Simulation summary

| crystal | system | theory | remark | QCC C_Q for In-115 [MHz] |
|---|---|---|---|---|
| InGaZnO4 (amorphous, quench rate = 270 K/ps) | In atom (bonded to 6 O; 3.88 Å from the defect) at an O vacancy holding two H (charge 0; as two H on metals; the missing O was bonded to 2 Ga and 1 Zn; nearest metals Zn at 1.8 Å, Ga at 2.0 Å, Ga at 2.2 Å, In at 3.6 Å and Zn at 3.7 Å) | LAK on r2SCAN geometries | such values missed their lab check, which had only other elements; a learned potential made the glass; includes a lasting rearrangement of the glass | 149 |